Simulation summary

We ran optB88-vdW on rev-vdW-DF2 geometries on an ordered monolayer of the carboxylic acid C7H6O2 (R-COOH → RCOO* + H*, R = phenyl, H* on a surface anion) on β-Ga2O3, clean (010) surface (coverage 2.91 molecules nm⁻², 2 per surface cell) (remark: this kind of calculation missed its lab check; such changes were mostly too negative) and found that its coating-induced work function change Δφ from the vacuum level shift under flat-band conditions is -2.24 eV. We ran DFT (r2SCAN) on Mn on Ga's site at the As core of the perfect 60° dislocation in gallium(III) arsenide (GaAs) [F-43m] (Burgers vector 1/2⟨110⟩, line along ⟨110⟩, glide plane (111), core structure: glide set, with a 5/7 ring and a single period, one defect per 16.0 Å of line) (remark: not checked against measurements; includes the potential of a charged line, which depends on the cell) and found that its (0/-1) transition level above the bulk valence band maximum for the defect at the dislocation core is 0.32 eV. When HF-mediated Si–N bond cleavage in the Si(OH)3-NHSiH3 cluster model of SiN_x in water (explicit solvation by 2 further H2O, 1 mol dm⁻³ etchant, by an associative mechanism) is calculated with ωB97M-V/SMD//B3LYP-D4 (remark: this method missed its lab check), the free energy of the pre-reaction complex with respect to the isolated reactants at 25 °C is 22.1 kJ mol⁻¹, the Gibbs free energy of the first transition state (Si-F bond formation) relative to the separated reactants at 25 °C is 56.0 kJ mol⁻¹, the Gibbs free energy of the intermediate (adduct) relative to the separated reactants at 25 °C is -13.9 kJ mol⁻¹, the ΔG of TS2 vs. separated reactants (Si–N cleavage, 25 °C) is -1.1 kJ mol⁻¹ and the ΔG(separated reactants → product complex) at 25 °C is -34.6 kJ mol⁻¹. When Pt on Zr's site in amorphous Zr41Si11N48 (mean over sites) is calculated with DFT (r2SCAN) (remark: a learned potential made the glass), the Bader charge of Pt is -0.53 e, the volume enclosed by the zero-flux surfaces around Pt is 22.6 Å³, the local magnetic moment of Pt is 0 μ_B and the shortest interatomic distance from Pt is 2.15 angstrom. We ran hybrid DFT (HSE06) on a manganese-on-silicon substitution in sinoite (disilicon dinitride oxide) (total spin moment of 2 μB in the +1 charge state and 3 μB in the 0 charge state) (remark: such barriers missed their lab check, and real ones can be far lower) and found that its classical barrier to hole trapping by the defect in charge state 0, from configuration-coordinate curves is 0.00 eV and its non-radiative hole-capture barrier by Marcus theory, starting from charge state 0 is 0.00 eV. We ran rev-vdW-DF2//r²SCAN+rVV10 on the reaction Ga(CH3)3(g) + H* → Ga(CH3)2* + CH4(g) (exchange with a surface group; the two bonds swap partners) at a surface Sn atom next to Ge on H-covered Ge(001)-2×1 (2.56 nm² cell) (remark: not checked against measurements) and found that its binding energy before reaction (negative if bound) is -0.46 eV, its reaction energy from separated reactants to separated products is -1.30 eV, its pre-desorption reaction energy, from separated reactants to adsorbed products is -1.41 eV and its energy needed to release the adsorbed product into the gas phase is 0.11 eV. We ran LC-ωPBE-D3(BJ)/SMD//B3LYP-D4 with no outer waters on the aqueous equilibrium [Sr(H2O)9]²⁺ + C4H4O6²⁻ ⇌ [Sr(C4H4O6)(H2O)6] + 3 H2O (ligand, in any protonation state: L-tartrate) (remark: the same calculation in ωB97M-V/SMD missed its lab check; the method's mean absolute error on like measurements is 10.4 log units) and found that its log K for binding at 25 °C is 5.4. We ran binary-encounter-Bethe (BEB) theory on G0W0 levels//ωB97X-D3(BJ) on gaseous TaF4(NH2) (name: amidotetrafluorotantalum) (remark: not checked against measurements) and found that its 100 eV total electron ionisation (EI) cross-section is 11.0 Å², its 200 eV total electron ionisation (EI) cross-section is 9.93 Å², its 500 eV total electron ionisation (EI) cross-section is 6.46 Å² and its 1000 eV total electron ionisation (EI) cross-section is 4.09 Å². When one adsorbed Pt atom on an Ru(10-10) substrate is calculated with transition-state theory on RPBE with PBEsol's prefactor (remark: the same calculation in r2SCAN+rVV10 missed its lab check on barriers; the slab's magnetism may be an artefact), the surface-diffusion hop rate per path, lowest-barrier direction, 25 °C is 1.2e+06 s⁻¹, the surface-diffusion hop rate per path, lowest-barrier direction, 100 °C is 2.8e+07 s⁻¹, the surface-diffusion hop rate per path, lowest-barrier direction, 250 °C is 1e+09 s⁻¹ and the surface-diffusion hop rate per path, lowest-barrier direction, 400 °C is 7.5e+09 s⁻¹. We ran PBEsol on HSE06 geometries on a ruthenium-on-aluminum substitution in aluminum nitride (AlN) (charge +2, spin 1/2, about Cs symmetry, nucleus: Al with 4 N at 1.86 to 1.96 Å, 3.05 Å from the atom with the most spin, mean of 2 alike) and found that its ²⁷Al quadrupolar coupling constant is 8.88 MHz and its Voronoi spin population of the atom is 0.003 electrons. When an O atom (bonded to 2 Ga and 1 Zn; 3.68 Å from the defect) at interstitial H (charge -1; as a hydroxyl; nearest metals Zn at 2.4 Å, Ga at 2.6 Å, Zn at 2.6 Å, Ga at 2.6 Å and Zn at 3.0 Å) in amorphous GaZnO_x (Ga/Zn = 1/2) is calculated with DFT (r2SCAN) (remark: such values missed their lab check; a learned potential made the glass; metals trap two of the electrons, and in HSE06 such forms are almost never as stable as charge +1), the nuclear quadrupole coupling constant C_Q of ¹⁷O is -3.93 MHz and the quadrupole asymmetry parameter η is 0.69. When the Bi solute atom at the (110) surface of molybdenum (Mo) [Im-3m] (non-reconstructed (5 4 -1) slab, steps ∥ [1-11], 11.5 Å terraces, 8.1 Å of step per Bi atom, E = 0 for Bi occupying a first-layer Mo lattice site at the terrace center) is calculated with r²SCAN+rVV10 on rescaled PBEsol geometries (remark: not checked against measurements), the site energy for substitution of a step-edge Mo atom is -0.62 eV, the E_site (solute adatom attached to the step, μ_Mo = E_bulk per atom) is -0.63 eV and the site energy as a terrace adatom (extra Mo atom referenced to the bulk) is -0.04 eV. We ran r²SCAN molecular dynamics on one impact of a neutral 25 eV Kr atom on Si(100)-(2×1), with one Cl on each dimer atom (incident along the normal, aimed at a point 0.1 Å from the highest Si atom, on a line that passes 0.75 Å from Cl 1.9 Å above the top and 0.10 Å from Si at the top, slab at 0 K) (remark: not checked against measurements; one trajectory, not a mean) and found that its kinetic energy of the scattered Kr is 1.15 eV, its percentage of initial kinetic energy retained by the reflected krypton is 4.6 %, its angle between the outgoing direction of the reflected Kr and the surface normal is 15 degrees and its deflection angle of the reflected Kr from its incoming direction is 165 degrees. We ran r²SCAN ΔSCF on r²SCAN+rVV10 geometries on a Si atom (in C3H9O4Si; bonded to 2 O and C, and to O of the surface) of the adsorbed product of the step O-SiMe2(OMe)* + O3 → O-SiMe(OMe)(OOOMe)* (earlier: SiMe2(OMe)2 binds at O-H and loses OMe as MeOH) on low-cristobalite SiO2 (101) facet terminated by single silanols at 4.9/nm² (surface coverage 0.61 nm⁻²) (remark: its lab check passed, but had no case like this; the product may have lower forms) and found that its BE(Si 2p3/2) relative to E_vac of the surface prior to adsorption (single-line experimental calibration) is 108.12 eV, its silicon 2p3/2 core-electron binding energy shift (ΔCEBE) from the same level in the substrate is -0.52 eV, its Si 2p3/2 initial-state shift vs. the substrate line is -0.44 eV and its Si 2p3/2 core-level shift from the substrate line (final-state part only) is -0.08 eV. We ran LAK with a full core hole on r²SCAN geometries on the mean spectrum of 8 random O atoms in low-density amorphous structure of InGaZnO4 at 5.53 grams per cubic centimetre (pristine, quenched model 5, 1 eV broadening, energies calibrated against the measured ZnO peak) (remark: such values missed their lab check; a learned potential made the glass) and found that its oxygen K-edge XAS onset (0.25 Mb cross-section threshold) is 531.98 eV, its O K-edge XAS intensity-weighted average energy (IWAE, 528–548 eV) is 538.56 eV and its O K-edge absorption peak energy (single peak) is 534.2 eV. We ran DFT-PBEsol on an NbOI2-type monolayer of TiOI2 (uniform polarization reversal at fixed lattice) (remark: not checked against measurements; rough, as the gap is nearly or fully closed; the gap closes away from the polar form, so it's sensitive to the k-mesh) and found that its barrier to ferroelectric switching is 43.80 meV per 8-atom cell. When a pair made of a missing oxygen atom and a silicon-on-aluminum substitution in θ-aluminium oxide (charge 0, spin 1/2, on the Al site with 4 O at a mean 1.77 Å and the O site with 3 Al at a mean 1.79 Å, about C1 symmetry, nucleus: O with 1 Si at 1.75 Å and 3 Al at 1.94 to 2.10 Å, 4.46 Å from the atom with the most spin) is calculated with r²SCAN on HSE06 geometries, the oxygen-17 quadrupole coupling constant (QCC) is -2.73 MHz and the Voronoi spin population of the atom is 0.036 electrons. When a Zn atom (bonded to 4 O; 3.17 Å from the defect) at interstitial H (charge -1; as H on metal; nearest metals In at 1.9 Å, In at 2.1 Å, Zn at 2.7 Å, Zn at 2.9 Å and In at 3.1 Å) in amorphous In-Ga-Zn oxide (In:Ga:Zn = 5:1:6) is calculated with LAK on r²SCAN geometries (remark: such values missed their lab check; a learned potential made the glass; usually not the lowest form at this charge), the C_Q (e²qQ/h) of ⁶⁷Zn is 19.3 MHz. When Sc on Mg's site next to a vacancy of Mg in MgO [Fm-3m] (charge +1, spin 1, about C2v symmetry, nucleus: Mg with 6 O at 2.06 to 2.12 Å, 2.12 Å from the atom with the most spin) is calculated with hybrid DFT (HSE06) (remark: HSE06, which gave the structure, may spread the hole too far), the ²⁵Mg quadrupolar coupling constant C_Q is -2.42 MHz, the η is 0.44, the Voronoi spin population of the atom is -0.009 electrons, the integrated s spin density inside the atomic PAW sphere is -0.002 electrons, the p contribution to the site's PAW-sphere spin magnetisation is -0.002 electrons and the d contribution to the site's PAW-sphere spin magnetisation is -0.001 electrons. We ran ωB97M-V/SMD//B3LYP-D4 on the aqueous cleavage of the Si-O bond of Si(OSiH3)3-OSiH3 (a cluster model of SiO2) by two HF (3 further explicit waters, etchant at 1 mol/L, its parts already together, associative path) (remark: this method missed its lab check) and found that its ΔG(separated reactants → product complex) at 25 °C is 31.5 kJ mol⁻¹. When an In atom (with a share of the trapped electrons; neighbours O at 2.19, 2.20 and 2.46 Å; nearest metal In at 3.01 Å; 2.85 Å from the defect) at interstitial H (charge -1; as a hydroxyl; nearest metals Ga at 2.5 Å, Ga at 2.6 Å, In at 2.9 Å, In at 3.1 Å and Ga at 3.3 Å) in amorphous InGaO_x (In/Ga = 1/2) is calculated with LAK ΔSCF on r²SCAN geometries (remark: not checked against measurements; a learned potential made the glass; it may ionize in a larger cell; metals trap two of the electrons, and in HSE06 such forms are almost never as stable as charge +1; without the cell's charged background, about 0.2 eV higher per unit of positive charge), the In 3d chemical shift in binding energy, referenced to the average of all In sites in the defect-free film is -0.68 eV. We ran r²SCAN+rVV10 on La,P co-doped antipolar orthorhombic Pbca HfO2 with 6.25% La and 6.25% P on the cation sites (fully relaxed, single Hf28La2P2O64 SQS) and found that its ECN of O is 3.0 and its average length of bonds to O is 2.057 angstrom. When the gas-phase reaction CH3CH2NCH2 → C2H5 + CH2N is calculated with PBE0-D3(BJ), the molar enthalpy of reaction at 298 K is 296.1 kJ mol⁻¹ and the ΔrS at 298 K, 1 bar is 182 J/(mol K). When C on O's site near the interface of amorphous SiO2 on amorphous InGaZnO4 (model 2) (1.9 Å into the amorphous InGaZnO4 from interface 1) is calculated with hybrid DFT (HSE06) (remark: one site in one model; one charge is only metastable; the glass itself may hold the carrier; includes a wider rearrangement of the stack; an unsure charge correction; this method missed its lab check), the thermodynamic transition level ε(+6/+4) relative to the valence band maximum of amorphous InGaZnO4 is 3.41 eV.